At the phonons at Γ and the response to a field (r2SCAN+rVV10) level, BaSrC3 in Cm (temperature: 300, carriers: electrons, doping: 19) shows a static permittivity, as AMSET was given it of 21.0 and a polar phonon's effective energy of 41 meV.